First-principles data

1. MoNbFeO6 (#102): r²SCAN+U net magnetic moment μ 0.00 μB per atom
2. IrRu2Ba3O9 (#166): r2SCAN meta-GGA net magnetic moment μ 0.00 μB per atom